Computed values

Crystal & Case & Theory & Remark & Result \\
\hline
formation of Ru(acac)* and acac* from Ru(acac)2* on Ru(10-11) & acac: acetylacetonate & harmonic transition-state theory on RPBE//rev-vdW-DF2 & close to its periodic image, so may depend on the cell's size; no saddle, and the path may rise further & log10 of the backward rate constant in s⁻¹ (300 °C, per site at unit coverages) 0.5 \\
AlH3(N(CH3)3)* → AlH2(N(CH3)3)* + H* on Rh(111) & - & harmonic transition-state theory on rev-vdW-DF2 & this method missed its lab check on barriers; it probably has a faster way to split & log10 of the backward rate constant in s⁻¹ (300 °C, per site at unit coverages) 12.2; log10 of the reaction probability per collision from the gas (300 °C) 0.0 \\